First-principles data

When the lanthanum-chlorine pair (LaZr–ClO) in baddeleyite (O₂Zr) (charge +1, spin 1/2, on the O site with 3 Zr at a mean 2.09 Å, about C1 symmetry, nucleus: O with 4 Zr at 2.17 to 2.28 Å, 2.8 Å from the atom with the most spin) is calculated with PBEsol on HSE06 geometries (remark: this charge is never the stable one), the isotropic hyperfine parameter a for ¹⁷O is -3.67 MHz, the ¹⁷O anisotropic hfi parameter (A∥ − a)/2 is -5.44 MHz, the ¹⁷O NQCC is -0.95 MHz and the spin density integrated over the atom's Voronoi cell is 0.033 electrons. When an O atom (bonded to 2 In and 2 Zn; 3.14 Å from the defect) at an O vacancy (charge 0; the missing O was bonded to 2 In and 2 Zn; nearest metals Zn at 1.7 Å, In at 1.8 Å, In at 2.1 Å, Zn at 2.3 Å and Zn at 3.0 Å) in amorphous In-Zn oxide (In:Zn = 1:1) is calculated with LAK on r2SCAN geometries (remark: such values missed their lab check; a learned potential made the glass), the oxygen-17 quadrupolar coupling C_Q is 1.67 MHz. We ran optB86b-vdW on r2SCAN geometries on lithium diffusing by the vacancy mechanism in trigonal NV₂ (P3̄1m, no. 162) (on V's site, paired with a vacancy of V) (remark: not checked against measurements; a structure wasn't relaxed in its final electronic state) and found that its vacancy–solute binding energy, positive for attraction is 0.46 eV. When interstitial F in amorphous In-Ga-Zn oxide (In:Ga:Zn = 1:3:6) (mean over sites) is calculated with r²SCAN (remark: a learned potential made the glass; not checked against measurements; a lower hop is often missed; one hop doesn't show how mobile it is), the lowest barrier to a single site-to-site hop of F, q = -1 is 0.81 eV.